DFT results

Si on Ti's site (0.9 Å outside the electrode's outer plane; nearest its centre are Si at 0.0 Å, O at 1.7 Å and O at 1.7 Å) in a stack of amorphous HfO2 between TiN(001) electrodes with 5.2 more O per nm² was studied in PBEsol on r²SCAN geometries (remark: atoms' shifts narrowly missed their lab check; one small model of the interface; the stack has a lower, rebuilt form; includes a wider rearrangement of the stack; atoms move off their sites), where its defect-induced Ti 2p core-level binding energy shift (initial-state approximation, single atom at 3.5 Å from the defect centre, 2nd highest in value of 3 groups there) equals 0.19 eV and its initial-state Ti 2p BE shift due to the defect for the atom with the highest of 3 distinct values 3.5 Å from its center equals 0.72 eV.
Within PBEsol on r²SCAN geometries, O on N's site (1.1 Å into the electrode from the electrode's outer plane that the polarization points towards; nearest its centre are O at 0.0 Å, Ti at 2.1 Å and Ti at 2.1 Å) in a stack of TiN(111)/orthorhombic Hf₀.₅Zr₀.₅O₂/TiN(111) stack with 5.6 additional O atoms per nm² (remark: atoms' shifts narrowly missed their lab check; one small model of the interface; the oxide has a head-to-head domain wall) is found to have an average initial-state Ti 2p BE shift due to the defect for 3 atoms 2.1 Å from its center of 0.03 eV, a defect-induced Ti 2p XPS binding energy shift in the initial-state approximation for the one atom of the lower-valued of 2 types located 2.2 Å from the center of the defect of 0.07 eV, a defect-induced Ti 2p XPS binding energy shift in the initial-state approximation, averaged over the 2 atoms forming the higher-valued of 2 sets located 2.2 Å from the center of the defect of 0.14 eV, an initial-state shift in the 1s binding energy of one oxygen atom caused by the defect centered 2.8 Å away of 0.00 eV, an initial-state shift in the 1s binding energy of one oxygen atom caused by the defect centered 2.9 Å away of 0.05 eV and a defect-induced ΔEB(N 1s) (initial state, averaged over 5 atoms 3.0 Å from the defect center, lower of 2 distinct values there) of 0.05 eV.
Within PBEsol on r²SCAN geometries, interstitial F (1.8 Å into the amorphous HfO2 from the electrode's outer plane; nearest its centre are F at 0.0 Å, Ti at 2.0 Å and Hf at 2.1 Å) in a stack of HfO₂/SiO₂ (both amorphous) between (001)-oriented TiN electrodes with O added at an areal density of 1.7 nm⁻² (remark: atoms' shifts narrowly missed their lab check; one small model of the interface; includes a wider rearrangement of the stack) is found to have an initial-state shift in the 2p binding energy of one titanium atom caused by the defect centered 3.3 Å away of 0.06 eV, an initial-state shift in the 4f binding energy of one hafnium atom caused by the defect centered 3.3 Å away of 0.00 eV and an initial-state shift in the 1s binding energy of one oxygen atom caused by the defect centered 3.3 Å away of -0.34 eV.